With r2SCAN+rVV10, we obtain for Cd2HgSe2S [#36] an elastic constant C11 of 75.3 GPa, an elastic constant C12 of 48.9 GPa, an elastic constant C13 of 42.7 GPa, an elastic constant C22 of 74.4 GPa, an elastic constant C23 of 43.1 GPa and an elastic constant C33 of 87.0 GPa.
Calculations on Cs2BeSnSe4 [Fddd] with r2SCAN+rVV10 yield a selenium 4p band centre (filled states only, valence band top at zero) of -1.56 eV.
With r2SCAN, we obtain for In6Au5 [#12] an Au 5d projected DOS at the Fermi level (states/eV per Au atom) of 0.078, an In 5s projected DOS at the Fermi level (states/eV per In atom) of 0.14 and an In 5p projected DOS at the Fermi level (states/eV per In atom) of 0.43.
Calculations on C12H7FeNO3S3 [#4] with r2SCAN+rVV10 yield a calculated band-gap energy of 1.04 eV.
Calculations on In3Pd2Mg2 [#12] with r2SCAN yield a K_0 of 77 GPa.
With r2SCAN+rVV10, we obtain for CrMn2Na3Te6 [#12] a magnetic moment at the Mn site of 4.16 μB and a magnetic moment at the Cr site of 3.19 μB.
Calculations on C13H13IO4S [#2] with r2SCAN+rVV10 yield a calculated minimum vertical gap between the valence and conduction bands of 3.62 eV and a calculated band gap with SOC of 3.57 eV.
Calculations on SnPd4Te5 [#12] with r2SCAN+rVV10 yield a shortest Pd–Te bond length of 2.65 Å and a shortest Pd–Sn bond length of 2.71 Å.
With r2SCAN+rVV10, we obtain for Yb2CdSe4 [Fd-3m] a ΔE_f of -1.53 eV/atom.
Calculations on VHfTe4 [#12] with r2SCAN+rVV10 yield a calculated band-gap energy of 0.00 eV.
With r2SCAN, we obtain for TiMnGe [Pnma] a mean Ti Bader volume of 11.2 Å³, a mean Mn Bader volume of 13.6 Å³ and a mean Ge Bader volume of 20.5 Å³.
Calculations on MnAg6F12 [#148] with r2SCAN+U yield a mean Ag Bader volume of 18.2 Å³, a mean Mn Bader volume of 6.3 Å³ and a mean F Bader volume of 13.4 Å³.
With r2SCAN, we obtain for In3Pt12Pd [#123] a ΔE_f of -0.33 eV/atom.
With r2SCAN, we obtain for Ga4Pd3Ca2Si [#115] a ΔE_f of -0.65 eV/atom.
With r2SCAN, we obtain for Sr2Pd6CuSi [C2/m] an interband contribution to ε_2 at 0.5 eV of 37, an interband contribution to ε_2 at 0.75 eV of 17, an interband contribution to ε_2 at 1 eV of 16, an interband contribution to ε_2 at 1.25 eV of 20, an interband contribution to ε_2 at 1.5 eV of 19 and an interband contribution to ε_2 at 2 eV of 20.
With r2SCAN, we obtain for Pd5Zr [#65] an elastic constant C11 of 245 GPa, an elastic constant C12 of 151 GPa, an elastic constant C13 of 143 GPa, an elastic constant C22 of 242 GPa, an elastic constant C23 of 147 GPa and an elastic constant C33 of 248 GPa.
With r2SCAN+U, we obtain for UInSr2O6 [#14] a cell volume per atom of 14.7 Å^3/atom.
Calculations on Y5ZrIr6 [Cmmm] with r2SCAN yield a Bader partial charge averaged over Y sites of 1.69 e, a Bader partial charge averaged over Zr sites of 1.77 e and a Bader partial charge averaged over Ir sites of -1.71 e.
Calculations on Au4Ir3RhLa8 [#166] with r2SCAN yield a σ_abs/V for a small spherical nanoparticle in water at λ = 400–700 nm of 18 μm²/μm³ and a σ_abs/V for a small spherical nanoparticle in water at λ = 700–1350 nm of 5.3 μm²/μm³.
Calculations on Mo2MgAg4Te8O24 [#1] with HSE06 yield a calculated minimum vertical gap between the valence and conduction bands of 2.50 eV.
With r2SCAN, we obtain for Zn4Sr2Ge3Si [#115] a Bader partial charge averaged over Sr sites of 1.39 e, a Bader partial charge averaged over Zn sites of 0.07 e, a Bader partial charge averaged over Ge sites of -0.83 e and a Bader partial charge averaged over Si sites of -0.54 e.
With r2SCAN, we obtain for PuNp2U3N6 [#12] a number of electrons in occupied 6d states per U atom of 2.0, a centroid of the occupied U 6d PDOS (E_F = 0) of -3.26 eV, a number of electrons in occupied 5f states per U atom of 2.7, a centroid of the occupied U 5f PDOS (E_F = 0) of -1.26 eV, a number of electrons in occupied 6d states per Np atom of 1.8 and a centroid of the occupied Np 6d PDOS (E_F = 0) of -2.78 eV.
Calculations on Au2Mg3 [#139] with r2SCAN yield a mean Mg Bader volume of 6.5 Å³ and a mean Au Bader volume of 35.7 Å³.
Calculations on PtSr2O4 [#55] with r2SCAN yield a number of electrons in occupied 5d states per Pt atom of 7.7, a platinum 5d band centre (filled states only, valence band top at zero) of -3.72 eV, a number of electrons in occupied 2p states per O atom of 5.1 and an oxygen 2p band centre (filled states only, valence band top at zero) of -3.08 eV.